DFT results

Q: What does r2SCAN give for BeGaSiN$_{3}$ (space group C222)?
A: The B$_{0}$ is 225 GPa.

Q: What does r2SCAN give for CuGaAl (space group F-43m)?
A: The shear modulus G is 52 GPa and the elastic modulus is 134 GPa.

Task: estimate the r2SCAN result for Co15IrPt56 (space group C2/m).
Answer: average volume per atom 15 Å³ per atom

Q: What does r2SCAN give for the (221) surface of NbCoCuIn (space group F-43m)?
A: The surface formation energy is 1.9 J m⁻².

Task: estimate the r2SCAN result for the (102) surface of Ti3NbTc4 (space group I4/mmm).
Answer: surface formation energy 3.0 J m⁻²

Task: estimate the r2SCAN result for Ti$_{4}$AlPbC$_{2}$ (space group P6$_{3}$/mmc).
Answer: density ρ 6.32 g/cm³, decomposition energy ΔE$_{d}$ (compound minus competing phases) 28 meV per atom, cohesive energy 5.75 eV atom⁻¹ and density of states at the Fermi level 0.35 per eV per atom

Task: estimate the r2SCAN result for RbZr$_{5}$ON$_{5}$ (space group P2$_{1}$/m).
Answer: total magnetic moment per atom 0.0 Bohr magnetons per atom

Task: estimate the optB88-vdW result for InRhS$_{3}$ (space group R3m).
Answer: density ρ 4.89 g/cm³ and decomposition energy ΔE$_{d}$ (compound minus competing phases) 90 meV per atom

Task: estimate the r²SCAN+rVV10 result for the (110) surface of Nb4Pt4In3Ga (space group P-43m).
Answer: surface formation energy 2.4 J m⁻²

Task: estimate the r2SCAN result for Ga$_{2}$AlN$_{3}$ (space group Imm2).
Answer: shear modulus G 119 GPa and elastic modulus 297 GPa

Task: estimate the RPA, on RPBE's structures result for a (111) slab of Ru$_{2}$GaGe (space group P4/mmm) (sites: 2).
Answer: CO adsorption energy (RPA) -1.62 eV

Q: What does HSE06 give for Li$_{15}$Mg$_{3}$N$_{7}$ (space group P3m1)?
A: The calculated band-gap energy is 0.2 eV.

Task: estimate the r²SCAN+rVV10 result for tetragonal sodium gallium telluride (NaGaTe2) (space group I4/mcm).
Answer: density ρ 5.10 g/cm³, decomposition energy ΔE$_{d}$ (compound minus competing phases) -3 meV per atom and cohesive energy 3.00 eV atom⁻¹

Task: estimate the r2SCAN result for LaYTeO6 (space group P321).
Answer: average volume per atom 15 Å³ per atom

Task: estimate the r2SCAN result for Ca$_{3}$Sc$_{4}$O$_{9}$ (space group R3).
Answer: total magnetic moment per atom 0.0 Bohr magnetons per atom

Q: What does r²SCAN+DMFT at 1000 K give for CaCu$_{5}$V$_{2}$O$_{12}$ (space group Pn-3) (double counting: following, kelvin: 1000)?
A: The magnetic-ion PDOS normalized to the total DOS at the poorer DMFT gap edge (0 when the gap is absent or determined by a wide band) is 0.00 %.

Q: What does r2SCAN give for a (201) slab of HfAs$_{2}$O$_{7}$ (space group C2)?
A: The IP is 7.8 eV.

Task: estimate the r²SCAN+rVV10 result for Sc$_{2}$AlSb$_{3}$O$_{12}$ (space group P2$_{1}$/c).
Answer: average volume per atom 11 Å³ per atom

Task: estimate the a fit to the RPA's screening (on r²SCAN's bands) result for ZnBe$_{3}$Te$_{4}$ (space group I-42m).
Answer: inverse screening length 1.21 Å⁻¹

Task: estimate the r2SCAN result for a (010) slab of TiFeSi$_{2}$ (space group Pbam).
Answer: surface formation energy 2.1 J m⁻²

Task: estimate the r²SCAN+rVV10 result for the (112) surface of Sr3Pd2B2ON2 (space group I4/mmm).
Answer: surface formation energy 0.9 J m⁻²

Task: estimate the r2SCAN result for Ta$_{9}$Au$_{2}$ (space group R-3m).
Answer: ΔE$_{f}$ 0.1 eV atom⁻¹

Q: What does r2SCAN give for a (0001) slab of Mn$_{3}$Fe$_{2}$Si$_{3}$ (space group P6$_{3}$/mcm)?
A: The ΔE_O* (r2SCAN) is -0.80 eV, the ΔE_N* (r2SCAN) is -0.45 eV and the nitrogen adsorption energy minus oxygen adsorption energy with the r2SCAN meta-GGA functional is 0.35 eV.

Q: What does r2SCAN give for a neutral O-site vacancy in calcite-type GaBO$_{3}$ (O-rich)?
A: The ΔE$_{f}$ is 6.4 eV.